First-principles data

formula & case & method & remark & result \\
\hline
tetragonal (P42/nmc) HfO2 with In on 3.12% of the cation sites and Ta on 3.12% of the cation sites & stress-free, one quasi-random Hf30InTaO64 cell & r2SCAN+rVV10 & not checked against measurements & theoretical band gap (counting any defect levels) 4.5 eV \\
polar orthorhombic HfO$_2$ with Si substituting for 6.25% of the cations & (001) film at -2% biaxial strain, one quasi-random Hf30Si2O64 cell & HSE06 on r2SCAN+rVV10 geometries & not checked against measurements & theoretical band gap (counting any defect levels) 6.0 eV \\
antipolar orthorhombic (Pbca) Hf0.5Zr0.5O2 & stress-free, one quasi-random Hf16Zr16O64 cell & r²SCAN & - & theoretical band gap 4.5 eV \\
gadolinium-doped GaN, hexagonal BN-like polymorph with planarity enforced, 16.7% cation-site doping & clamped to the wurtzite phase's (0001) plane at -3% biaxial strain, one quasi-random Ga40Gd8N48 cell & HSE06 on r2SCAN+rVV10 geometries & this method missed its lab check; 4f levels left out & theoretical band gap (counting any defect levels) 2.3 eV \\
Si-doped layered hexagonal Al$_{0.67}$Sc$_{0.33}$N with charge-compensating cation vacancies (Si on 12.5%, vacancies on 4.17% of cation sites), layers held flat & stress-free, one quasi-random Al24Sc16Si6N48 cell & LDA & the same calculation in HSE06 missed its lab check & theoretical band gap (counting any defect levels) 1.7 eV \\
monoclinic (P21/c) HfO2 with Gd on 6.25% of the cation sites and compensating vacancies on 1.56% of the O sites & clamped to the polar phase's (111) plane at +1% biaxial strain, in its own lowest orientation, one quasi-random Hf30Gd2O63 cell & HSE06 on r2SCAN+rVV10 geometries & not checked against measurements; the monoclinic phase is strongly distorted; 4f levels left out & theoretical band gap (counting any defect levels) 5.6 eV \\
perovskite SrHfO3 with 1 Mg for Hf and 2 Ta for Hf in 8 formula units & lowest arrangement found, stress-free, space group P-1 & DD-PBE0 on r2SCAN+rVV10 geometries & not checked against measurements & theoretical band gap 5.6 eV \\
wurtzite ZnO with Li on 4.17% of the cation sites and Sc on 4.17% of the cation sites & stress-free, one quasi-random Zn44Li2Sc2O48 cell & LDA & the same calculation in HSE06 missed its lab check & theoretical band gap (counting any defect levels) 1.0 eV \\
polar orthorhombic (Pca21) Hf$_{0.5}$Zr$_{0.5}$O$_2$ with Ga on 6.25% of the cation sites and compensating vacancies on 1.56% of the O sites & (111) film at 0% biaxial strain, one quasi-random Hf15Zr15Ga2O63 cell, lowest unconstrained path found for polarization reversal in 32 formula units & HSE06 on r2SCAN+rVV10 geometries & - & theoretical band gap (at the transition state) 5.2 eV \\
Sr-substituted rocksalt MgO (2 Sr_Mg per 16-f.u. cell) & one quasi-random cell, stress-free, space group Fmmm & HSE06 on r2SCAN+rVV10 geometries & not checked against measurements & theoretical band gap 5.8 eV \\
bilayer 3R-WS$_2$ with stacking sequence AbA-BcB from bottom to top & sites lettered from the bottom, anions in capitals & optB86b-vdW & not checked against measurements & theoretical band gap 1.4 eV \\
Zn and Si co-doped wurtzite AlN (8.33% and 8.33% of cation sites, respectively) & (0001) film at -2% biaxial strain, one quasi-random Al40Zn4Si4N48 cell & HSE06 on r2SCAN+rVV10 geometries & this method missed its lab check & theoretical band gap (counting any defect levels) 4.9 eV \\
La/Al co-doped SrTiO$_3$ perovskite (1 La replacing Sr and 1 Al replacing Ti per 4 f.u.) & lowest arrangement found, (001) film clamped to the lattice of SrVO3, space group P2 & PBEsol & not checked against measurements; for one orientation of the dopants & theoretical band gap 2.1 eV \\
polar orthorhombic (Pca21) ZrO2 with Ce on 6.25% of the cation sites & (001) film at -3% biaxial strain, one quasi-random Zr30Ce2O64 cell, uniform polarization reversal with oxygen crossing the cation planes, through Pbcm & HSE06 on r2SCAN+rVV10 geometries & - & theoretical band gap (at the transition state) 4.0 eV \\
(Al, H) co-doped rutile TiO$_2$ (1 Ti-site Al and 1 interstitial H in 8 f.u.) & lowest arrangement found, stress-free, space group P1 & DD-PBE0 on r2SCAN+rVV10 geometries & not checked against measurements & theoretical band gap 3.5 eV \\
Mg and Ta co-doped wurtzite AlN (33.3% and 16.7% of cation sites, respectively) & stress-free, one quasi-random Al24Mg16Ta8N48 cell & HSE06 & this method missed its lab check & theoretical band gap (counting any defect levels) 2.7 eV \\
calcium-doped ZnO, hexagonal BN-like polymorph with planarity enforced, 8.33% cation-site doping & stress-free, one quasi-random Zn44Ca4O48 cell & LDA & the same calculation in HSE06 missed its lab check & theoretical band gap (counting any defect levels) 1.2 eV \\
6.25 cat.% Sr-doped ZrO$_2$ in the m-phase (P21/c) with 3.12% of its O sites vacant for charge balance and the dopants progressively filling adjoining cation layers perpendicular to the b direction of the ferroelectric cell & stress-free, Zr30Sr2O62 cell & HSE06 & not checked against measurements & theoretical band gap (counting any defect levels) 5.2 eV \\
tetragonal (P42/nmc) phase of ZrO$_2$ doped with Sc on 6.25% of cation sites, with 1.56% of the O sites vacant for charge compensation & clamped to the polar phase's (111) plane at -1% biaxial strain, in its own lowest orientation, one quasi-random Zr30Sc2O63 cell & HSE06 on r2SCAN+rVV10 geometries & not checked against measurements & theoretical band gap (counting any defect levels) 5.6 eV \\
rutile TiO2 with 4 Al for Ti and 4 Sb for Ti in 8 formula units & lowest arrangement found, stress-free, space group P-421m & DD-PBE0 on r2SCAN+rVV10 geometries & not checked against measurements & theoretical band gap 4.4 eV \\
anatase TiO2 & (100) film at +0.5% biaxial strain, space group Imma & DD-PBE0 on r2SCAN+rVV10 geometries & not checked against measurements & theoretical band gap 3.5 eV \\
polar orthorhombic HfO$_2$ (space group Pca2_1) with 6.25% of the cations replaced by In and 6.25% by Nb & stress-free, one quasi-random Hf28In2Nb2O64 cell, lowest unconstrained path found for polarization reversal in 32 formula units & HSE06 on r2SCAN+rVV10 geometries & - & theoretical band gap (at the transition state) 4.6 eV \\
polar orthorhombic (Pca21) HfO$_2$ with Sc on 6.25% of the cation sites and compensating vacancies on 1.56% of the O sites & (111) film at -2% biaxial strain, one quasi-random Hf30Sc2O63 cell & HSE06 on r2SCAN+rVV10 geometries & not checked against measurements & theoretical band gap (counting any defect levels) 5.0 eV \\
180-degree domain wall lying in (010) in ferroelectric Pca21 Hf$_{0.5}$Zr$_{0.5}$O$_2$ & with the tetragonal pattern kept and the polar layers in register, cations ordered in planes that alternate along b & HSE06 on r2SCAN+rVV10 geometries & not checked against measurements & theoretical band gap (of a single domain, on the supercell's k-mesh) 5.7 eV; theoretical band gap (with the walls, on the supercell's k-mesh) 5.6 eV; valence band edge relative to a single domain's 0.14 eV; conduction band edge relative to a single domain's 0.01 eV \\
antipolar Pbca phase of Hf$_{0.5}$Zr$_{0.5}$O$_2$ with La substituted on 6.25% of the cation sites and 1.56% of the O sites vacant for charge compensation & clamped to the polar phase's (001) plane at +1% biaxial strain, in its own lowest orientation, one quasi-random Hf15Zr15La2O63 cell & PBEsol & not checked against measurements & theoretical band gap (counting any defect levels) 3.6 eV \\
AlN, layered hexagonal, buckling suppressed by constraint, cation-site dopants Zn (25%) and V (12.5%) & stress-free, one quasi-random Al30Zn12V6N48 cell & LDA & the same calculation in HSE06 missed its lab check & theoretical band gap (counting any defect levels) 0.1 eV \\
a 4-layer stack of MoSe2 in AbA CaC BcB CbC stacking & sites lettered from the bottom, anions in capitals & r2SCAN+rVV10 & not checked against measurements & theoretical band gap 1.1 eV \\
polar orthorhombic (Pca21) ZrO$_2$ with Al on 6.25% of the cation sites and compensating vacancies on 1.56% of the O sites & (001) film at -2% biaxial strain, one quasi-random Zr30Al2O63 cell, lowest unconstrained path found for polarization reversal in 32 formula units & HSE06 on r2SCAN+rVV10 geometries & - & theoretical band gap (at the transition state) 5.3 eV \\
a stack of MoS2, WS2 and WS2 (bottom to top) in AbA BcB CaC stacking & sites lettered from the bottom, anions in capitals, strained to a common lattice & LDA & not checked against measurements & theoretical band gap 1.0 eV \\
perovskite-phase BaTiO$_3$ & (001) film at 0% biaxial strain, space group R3m & PBEsol & not checked against measurements & theoretical band gap 2.3 eV \\
antiparallel SnS$_2$/ZrS$_2$ heterobilayer with AbC AcB stacking (SnS$_2$ on top) & sites lettered from the bottom, anions in capitals, strained to a common lattice & HSE06 on r2SCAN+rVV10 geometries & not checked against measurements & theoretical band gap 2.0 eV \\
Ce-doped tetragonal HfO$_2$ (P42/nmc) with 6.25% of the cation sites substituted & clamped to the polar phase's (111) plane at 0% biaxial strain, in its own lowest orientation, one quasi-random Hf30Ce2O64 cell & HSE06 on r2SCAN+rVV10 geometries & not checked against measurements & theoretical band gap (counting any defect levels) 4.3 eV \\